Task: estimate the PBEsol ΔSCF on r2SCAN+rVV10 geometries result for a C atom (bonded to 3 H and C; one of 4 alike) of intact adsorbed Si(OEt)4 on a-Al<sub>2</sub>O<sub>3</sub> with OH coverage of 7.2 nm⁻² (coverage = 0.45/nm2) (remark: not checked against measurements; one small patch, and a learned potential made the glass; the surface is metastable, as it has a lower form).
Answer: C 1s binding energy shift vs. C bonded to 3 H and C in gas-phase TEOS 0.02 eV

Task: estimate the PBEsol ΔSCF on r2SCAN+rVV10 geometries result for a C atom (in C2H5Zn; bonded to 2 H, C and Zn) of reacted ZnEt2 (split into C2H5Zn (on N) and C2H5 (on Si)) on clean β-Si<sub>3</sub>N<sub>4</sub>(10-10) surface (coverage = 0.76/nm2) (remark: not checked against measurements; other products may be lower).
Answer: core-level C 1s binding-energy shift relative to C bonded to 2 H, C and Zn in gaseous ZnEt2 -0.45 eV

Task: estimate the r2SCAN ΔSCF on r2SCAN+rVV10 geometries result for a C atom (bonded to 3 H and Si; one of 2 alike) of intact adsorbed SiMe2(NMe2)2 on amorphous HfO<sub>2</sub> surface with F at an areal density of 6.7 atoms/nm² (coverage = 0.84/nm2) (remark: not checked against measurements; one small patch, and a learned potential made the glass; the surface is metastable, as it has a lower form).
Answer: C 1s photoemission peak shift on the binding-energy scale, taking C coordinated to 3 H and one Si in vapor-phase SiMe2(NMe2)2 as zero 0.93 eV, initial-state contribution to the C 1s core-level shift relative to C bonded to 3 H and Si in gas-phase SiMe2(NMe2)2 1.85 eV and final-state (FS) component of the C 1s core-electron binding energy shift from C coordinated by 3 H and one Si in gas-phase bis(dimethylamino)dimethylsilane (BDMADMS) -0.92 eV

Q: What does PBEsol ΔSCF on r2SCAN+rVV10 geometries give for a C atom (in C2H6ClO3Si; bonded to 3 H and Si) of the adsorbed product of the step O-SiMe2Cl* + O3 → O-SiMeCl(OOOMe)* (earlier: SiMe2Cl2 binds at O-H and loses Cl as HCl) on SiO<sub>2</sub>(101) (α-cristobalite, single SiOH: 4.9 nm⁻²) (coverage = 0.61/nm2) (remark: not checked against measurements; the product may have lower forms)?
A: The core-level C 1s binding-energy shift (relative to C bonded to 3 H and Si in gaseous SiMe2Cl2) is -0.47 eV.

Task: estimate the r2SCAN ΔSCF on r2SCAN+rVV10 geometries result for a C atom (bonded to H, 2 C and Mg; one of 2 alike) of intact adsorbed MgCp2 on clean Mo(110) (coverage = 0.89/nm2) (remark: not checked against measurements; partly dissociated, with a bond stretched by over 18%).
Answer: core-level C 1s binding-energy shift (relative to C bonded to H, 2 C and Mg in gaseous MgCp2, after adding the adsorbate-free surface's work function) -0.74 eV and initial-state part of the C 1s shift (relative to C bonded to H, 2 C and Mg in gaseous MgCp2, after adding the adsorbate-free surface's work function) 1.79 eV

Q: What does PBEsol ΔSCF on HSE06 geometries give for a C atom (bonded to 3 Si at 1.78 to 1.80 Å; 3.3 Å from the defect's centre; 1.2 Å into the 4H-SiC from the interface) at interstitial C (charge 0; 1.1 Å into the amorphous SiO2 from the interface) in a stack of SiO<sub>2</sub>/4H-SiC(1-100) stack (remark: atoms' shifts narrowly missed their lab check; one small model of the interface)?
A: The E<sub>B</sub>(C 1s) − ⟨E<sub>B</sub>⟩(C 1s inside defect-free 4H-SiC) is -1.57 eV, the initial-state part of ΔE<sub>B</sub>(C 1s) w.r.t. the mean E<sub>B</sub> of interior sites in 4H-SiC with the defect absent is -1.42 eV and the final-state contribution to the C 1s core-level shift relative to the mean line inside defect-free 4H-SiC is -0.15 eV.

Task: estimate the r2SCAN ΔSCF on r2SCAN+rVV10 geometries result for a C atom (in C5H16NSi2; bonded to 3 H and Si; one of 5 alike) of reacted SiMe3(NHSiMe3) (split into C5H16NSi2 (on Pt) and CH3 (on Pt)) on bare Pt(111) (coverage 0.94 per nm²) (remark: not checked against measurements; other products may be lower).
Answer: core-level C 1s binding-energy shift (relative to C bonded to 3 H and Si in gaseous SiMe3(NHSiMe3), after adding the adsorbate-free surface's work function) -0.24 eV, initial-state part of the C 1s shift (relative to C bonded to 3 H and Si in gaseous SiMe3(NHSiMe3), after adding the adsorbate-free surface's work function) 1.71 eV and final-state (screening) part of the C 1s shift (relative to C bonded to 3 H and Si in gaseous SiMe3(NHSiMe3), after adding the adsorbate-free surface's work function) -1.95 eV

Task: estimate the r2SCAN ΔSCF on r2SCAN+rVV10 geometries result for a C atom (bonded to H and 2 C, and to Ru of the surface; C-C 1.45 to 1.53 Å, C-surface Ru 2.18 Å; one of 2 alike) of intact adsorbed CpH on Ru(0001) slab with an ordered (2×2) overlayer of O adatoms in threefold hcp positions (¼ monolayer) (coverage = 0.99/nm2) (remark: not checked against measurements; a bond of the surface opens).
Answer: core-level C 1s binding-energy shift (relative to C bonded to H and 2 C in gaseous CpH, a mean over 2 such atoms, after adding the adsorbate-free surface's work function) -1.47 eV, initial-state part of the C 1s shift (relative to C bonded to H and 2 C in gaseous CpH, a mean over 2 such atoms, after adding the adsorbate-free surface's work function) 1.55 eV and final-state (screening) part of the C 1s shift (relative to C bonded to H and 2 C in gaseous CpH, a mean over 2 such atoms, after adding the adsorbate-free surface's work function) -3.02 eV

Task: estimate the PBEsol ΔSCF on r2SCAN+rVV10 geometries result for a C atom (in C8H13Pt; bonded to H, 2 C and Pt; one of 4 alike) of the adsorbed product of the step Pt(MeCp)Me3 → Pt(MeCp)Me2* + Me* on bare Al(111) (coverage 0.91 per nm²) (remark: not checked against measurements; the product may have lower forms).
Answer: core-level C 1s binding-energy shift (relative to C bonded to H, 2 C and Pt in gaseous Pt(MeCp)Me3, C-C 1.43 Å, C-Pt 2.33 Å, after adding the adsorbate-free surface's work function) -1.44 eV

Q: What does r2SCAN ΔSCF on r2SCAN+rVV10 geometries give for a C atom (bonded to 3 H and C) of intact adsorbed BuSH on clean monoclinic ZrO<sub>2</sub>(-111) slab (coverage = 0.75/nm2) (remark: not checked against measurements; at best metastable, as a reacted form is lower)?
A: The core-level C 1s binding-energy shift (relative to C bonded to 3 H and C in gaseous BuSH) is -0.94 eV, the initial-state part of the C 1s shift (relative to C bonded to 3 H and C in gaseous BuSH) is 0.01 eV and the final-state (screening) part of the C 1s shift (relative to C bonded to 3 H and C in gaseous BuSH) is -0.95 eV.

Q: What does PBEsol ΔSCF on r2SCAN+rVV10 geometries give for a C atom (bonded to 3 H and C; 3.5 Å above the adsorbate-free surface's top heavy atom; one of 2 alike) of intact adsorbed dicobalt hexacarbonyl tert-butylacetylene on clean Cu(111) (coverage = 0.67/nm2) (remark: not checked against measurements; partly dissociated, with a bond stretched by over 18%)?
A: The core-level C 1s binding-energy shift (relative to C bonded to 3 H and C in gaseous CCTBA, after adding the adsorbate-free surface's work function) is -1.62 eV.